Computed values

Crystal  Space group  System  Theory  Result
tetragonal Ti5Se4  #87  -  PBEsol  DOS near EF (about ±0.2 eV) 0.720 states/eV per atom; Hill-averaged shear modulus GH 52.30 GPa; aggregate Young's modulus Y (VRH) 132.3 GPa; stiffness matrix element C11 146.2 GPa; stiffness matrix element C12 78.75 GPa; stiffness matrix element C13 55.69 GPa
HfNi2Ru4Zn  Amm2  -1.5% biaxial strain in the (001) plane  HSE06  DOS near EF (about ±0.2 eV) 0.637 states/eV per atom; strain-induced change in total energy 6.189 meV per atom; average in-plane stress (σxx + σyy)/2 (tensile > 0) -4.918 GPa